DFT results

r²SCAN gives Ge$_{2}$La$_{3}$Pt (space group Pnma, no. 62) a mean atoms-in-molecules (AIM) basin volume for La of 25.4 Å³, a mean atoms-in-molecules (AIM) basin volume for Pt of 26.6 Å³ and a mean atoms-in-molecules (AIM) basin volume for Ge of 31.1 Å³.